Calculated properties

## (010) MgHfGe3O9 surface [P-1, No. 2]
r2SCAN results
specific surface energy: 1.2 J m⁻²

## ScHf6Zr3N12 [P2/m], (10-2) surface
LDA results
specific surface energy: 1.6 J m⁻²